Calculated properties

| Formula | Symmetry | Case | Theory | Remark | Result |
|---|---|---|---|---|---|
| gaseous AlH2Me | - | name: dihydrido(methyl)aluminium | binary-encounter-Bethe (BEB) theory on G0W0 levels//ωB97X-D3(BJ) | this method missed its lab check | maximum total ionisation cross section by electron impact 7.44 Å² |
| amorphous In-Zn oxide (In:Zn = 1:3) | - | O atom (bonded to 1 In and 3 Zn; 2.85 Å from the defect) at an O vacancy (charge +2; the missing O was bonded to 1 In and 2 Zn; nearest metals Zn at 2.2 Å, In at 2.2 Å, Zn at 2.2 Å, Zn at 2.5 Å and Zn at 2.8 Å) | HSE06 on r2SCAN geometries | such values missed their lab check; a learned potential made the glass | C_Q(¹⁷O) -2.00 MHz |
| GaAlSb₂ | #115 | Cr_{Ga}, chemically ordered alloy | DD-RSH-CAM | spin-orbit coupling matters here, and is left out; may be too deep; less sure for a partly filled d or f shell; this method missed its lab check | charge-state transition level (0/-1) referenced to the VBM 0.25 eV; charge-state transition level (0/-1) under the CBM 0.91 eV |
| gaseous cod | - | name: 1,5-cyclooctadiene | G0W0@ωB97X-D3(BJ)//ωB97X-D3(BJ) | - | binding energy of the occupied level numbered 13 from the HOMO, degenerate sets counted once 17.9 eV; binding energy of the occupied level numbered 14 from the HOMO, degenerate sets counted once 19.6 eV |
| amorphous Ga2O3 | - | O atom (bonded to 3 Ga; 2.84 Å from the defect) at an O vacancy holding one H (charge +1; as H on metal; the missing O was bonded to 3 Ga; nearest metals Ga at 1.9 Å, Ga at 2.1 Å, Ga at 2.1 Å, Ga at 3.0 Å and Ga at 3.2 Å) | HSE06 on r2SCAN geometries | such values missed their lab check; a learned potential made the glass | C_Q(¹⁷O) 5.73 MHz |
| Rh (rhodium metal) | #225 | (3 3 -1) face, vicinal to (110), no surface reconstruction | PBEsol | not checked against measurements | γ_surf 2.81 J m⁻² |
| polar orthorhombic (Pca21) Hf₀.₅Zr₀.₅O₂ with Mg on 6.25% of the cation sites and compensating vacancies on 3.12% of the O sites | - | (111) film, -2% biaxial strain, one Hf₁₅Zr₁₅Mg₂O₆₂ SQS | HSE06 on r2SCAN+rVV10 geometries | not checked against measurements | computed energy gap (counting any defect levels) 5.41 eV |
| α-Al2O3 | R-3c | Sn on Al's site, net spin 1 μB at charge 0 and 0 μB at charge -1 | HSE06 | one charge is never the lowest (negative U); such barriers missed their lab check, and real ones can be far lower | electron capture barrier Eb (classical, CCD, initial charge state q = 0) 0.13 eV; Marcus-theory energy barrier to electron capture, initial charge 0 0.12 eV |
| pristine Ru(0001) | - | band of the bend of CH bonded to two C and Ru (mixed with the C-C stretch of CH bonded to two C and Ru; the 5th highest in wavenumber of 7 such; one mode per cell) at the reacting site after the step RuCp2 → Ru(C5H5)* + C5H5*, lateral cell size 1.0 nm² | r2SCAN+rVV10 | not checked against measurements; the product may have lower forms | out-of-plane IR intensity per cell 0.0 km/mol |
| the reaction Mo((CH3)3CN)2(N(CH3)2)2* → Mo(CH3C(CH2)(CH3)N)((CH3)3CN)(N(CH3)2)2* + H* on Mo(321) precovered with 16.2 B per nm² | - | 1.67 nm² cell | RPBE//rev-vdW-DF2 | the barrier may be far too high, as the path may not begin at the reactant's lowest pose | TS energy vs. gas-phase reactant 0.56 eV |
| reaction Sc(N(CH3)2)3* → Sc(CH3NCH2)(N(CH3)2)2* + H* on Al/Sc-terminated Al3Sc(111) precovered with 15.3 Al per nm² | - | simulation cell of 2.03 nm² in the surface plane | rev-vdW-DF2 | this method missed its lab check on clean surfaces' barriers; the surface itself rearranges; an adsorbed state may be short-lived; the barrier may be far too high, as the path may not begin at the reactant's lowest pose; only an estimate, as no saddle converged | ETS − EIS, with the adsorbed reactant as initial state 1.29 eV |
| MFM capacitor at V = 0 (film: Pca21 Hf₀.₅Zr₀.₅O₂ (001), both electrodes: TiN (111) with Ti termination) | - | 8 cation planes thick, ordered alloy, rock-salt TiN strained to fit the film, abrupt single-domain model, polarization counted from cubic fluorite, with 1/2 O removed and 1/2 N added for each outermost cation at its top interface, polarized away from the top interface | HSE06 band edges on the r2SCAN+rVV10 line-up | this method missed its lab check; the film became distorted at an interface | electron barrier height for polarization directed away from the interface 1.54 eV; electron barrier height for polarization directed toward the interface 0.83 eV; φBp at the interface where P points from the electrode into the film 4.19 eV; hole barrier height for polarization directed toward the interface 4.90 eV |
| (111)-oriented germanium in which every top surface atom carries one H atom | - | etch step (*Ge)3GeH + I(g) → (*Ge)3Ge• + HI(g) (I• taking H), periodic slab with a lateral area of 1.25 nm² | HSE06-D3(BJ)//r2SCAN+rVV10 | its k-points omit Γ, so the gap may be too wide | computed initial thin-slab band gap including surface states 1.82 eV; E_HOMO (slab, before reaction, vs. vacuum) -4.87 eV; E_LUMO − E_vac of the slab before reaction -3.05 eV; computed electronic band gap of the thin slab model at the end of the step, including surface states, with any evolved gas removed 0.89 eV; vacuum-aligned highest occupied level of the product slab, free of gaseous products -4.88 eV; vacuum-referenced energy of the slab's lowest unoccupied state after reaction and desorption of any volatile product -3.99 eV |
| amorphous In-Ga-Zn oxide (In:Ga:Zn = 4:1:1) | - | In atom (bonded to 6 O; 3.53 Å from the defect) at interstitial H (charge -1; as a hydroxyl; nearest metals Zn at 2.4 Å, In at 2.6 Å, In at 2.7 Å, In at 3.0 Å and In at 3.3 Å) | r2SCAN | such values missed their lab check, which had only other elements; a learned potential made the glass; metals trap two of the electrons, and in HSE06 such forms are almost never as stable as charge +1; includes a lasting rearrangement of the glass | ¹¹⁵In nuclear quadrupole coupling constant (C_Q) 177 MHz; asymmetry parameter of the nuclear quadrupole interaction 0.24 |
| MFM capacitor at V = 0 (film: Pca21 Hf₀.₅Zr₀.₅O₂ (001), both electrodes: TaN (111) with Ta termination) | - | 8 cation planes, ordered alloy model, TaN in the rock-salt structure strained to fit the film, abrupt interfaces with a single polar domain, P counted from cubic fluorite, 1/2 O taken out for each outermost cation at the top interface, polarized toward the top interface | PBEsol on r2SCAN+rVV10 geometries | not checked against measurements; an electrode reconstructed | Ez in the film (+z along the out-of-plane polarization) -1.8 MV/cm |
| wet-chemical oxidation of the Ge–Ge bond in the germanium model GeH₂(GeH₃)-GeH₃ with aqueous H₂O₂ as the oxidant | - | one-step oxidation, [etchant] = 1 M, 4 extra explicit H2O | PBE0-D3(BJ)/SMD//B3LYP-D4 | this method missed its lab check; the change with temperature is unreliable; another saddle is lower in this method; ωB97M-V's barriers for Ge and SiGe are far above those from measured etch rates | log10 of the pseudo-first-order Eyring rate constant per bond in s⁻¹ at 80 °C and 1 mol/L etchant -11.6 |
| non-crystalline Ga-Zn oxide of metal composition Ga:Zn = 2:1 | - | Zn atom (neighbours O at 1.91, 2.00 and 2.02 Å; nearest metal Ga at 2.70 Å; 3.17 Å from the defect) at an O vacancy holding one H (charge 0; as H on metal; the missing O was bonded to 2 Ga and 1 Zn; nearest metals Ga at 1.8 Å, Zn at 2.0 Å, Ga at 2.4 Å, Ga at 2.6 Å and Zn at 3.2 Å) | LAK on r2SCAN geometries | not checked against measurements; a learned potential made the glass; it may ionize in a larger cell; the isotropic part lacks core polarization; this form is never the stable one in HSE06 | zinc-67 isotropic hyperfine constant 145 MHz; principal ⁶⁷Zn hyperfine coupling constant of smallest magnitude 133 MHz; ⁶⁷Zn hyperfine coupling Ayy (intermediate-magnitude principal value) 137 MHz; principal value of A(⁶⁷Zn) with the largest magnitude 163 MHz |
| Ruddlesden-Popper phase Ca₄Ti₃O₁₀ | - | (001)-oriented film under 0% biaxial strain, space group P21/c, axes of the ideal Ruddlesden-Popper cell with a ≤ b, single domain, 0 K, constant strain | LDA | the same calculation in r2SCAN+rVV10 missed its lab check; the Ruddlesden-Popper cell can't hold tilts that may lower it | lowest principal value of the static dielectric constant κ 31.6; median eigenvalue of the static permittivity tensor εs 102; maximum principal static relative permittivity 122 |
| Si dangling-bond defect with mixed Si2O back-bonding near the Si(001)-SiO₂ interface (model 3) | - | 0.7 Å into the Si from interface 2, total charge 0, reaction: Si-H + HF → Si-F + H2 | HSE06 | one path at one site in one model; an end point may not be fully relaxed; not checked against measurements | ETS − EIS 1.34 eV |
| reaction Ru(C6H6)(chd)* → Ru(cyclo[CCHCHCHCHCH])(chd)* + H* on Al-terminated RuAl(100) precovered with 22.3 Ru per nm² | - | 1.61 nm² cell, chd: 1,3-cyclohexadiene | harmonic transition-state theory on rev-vdW-DF2 | this method missed its lab check on clean surfaces' barriers; the surface itself rearranges; an adsorbate's ring lies on the surface, and has nearly left its metal; it may split as it lands; the barrier may be far too high, as the path may not begin at the reactant's lowest pose; the program warned about an electronic state; the search may have missed a lower arrangement of the layer; a lower path, on which other bonds change too, may exist; the barrier may be too low, as DFT didn't follow the whole path; may be too fast, as any rise to the separated fragments isn't counted | log10 of the forward rate constant in s⁻¹ at 200 °C -2.9; log10 of the forward rate constant in s⁻¹ at 300 °C -0.1; log10 of the forward rate constant in s⁻¹ at 400 °C 1.8 |
| vapor-phase protolysis AlH(CH₃)₂ + CH₃CH(CH₃)OH -> AlH(CH₃CH(CH₃)O)(CH₃) + CH₄ | - | - | ωB97M-V//ωB97X-D3(BJ) | - | κ_Eckart (highest TS, 100 °C) 1; κ_Eckart (highest TS, 200 °C) 1; κ_Eckart (highest TS, 300 °C) 1; κ_Eckart (highest TS, 400 °C) 1 |
| uncovered hexagonal La₂O₃(0001) | - | band of the umbrella of CH3 bonded to N (mixed with the antisymmetric deformation of CH3 bonded to N; 2 modes per cell) at the reacting site after the step SiMe3(NMe2) → SiMe3* + NMe2*, lateral cell size 1.2 nm² | rev-vdW-DF2 | not checked against measurements; the product may have lower forms | out-of-plane IR intensity per cell 0.6 km/mol |
| Si(111), with one OH on each top Si atom | - | ordered monolayer of the silanetriol C10H7F17O3Si (O-H* + R-Si(OH)3 → O-Si(OH)2R* + H2O, R = 1H,1H,2H,2H-perfluorodecyl), surface density 2.61 molecules per nm², 1 in each cell | rev-vdW-DF2 | not checked against measurements; the silanes aren't cross-linked | reaction energy per molecule relative to the uncoated surface and gas-phase molecules (negative = favorable) -1.65 eV; areal reaction energy ΔE/A (uncoated surface and gas as reference, ΔE < 0 favorable) -4.3 eV/nm² |
| baddeleyite (zirconium dioxide) | - | Nᵢ, spin state with total moment 1 μB for defect charge +2 and 0 μB for defect charge +1 | HSE06 | the host also self-traps holes; from an extrapolated curve; such barriers missed their lab check, and real ones can be far lower | classical barrier for hole capture at charge state +1 (configuration-coordinate diagram) 0.03 eV |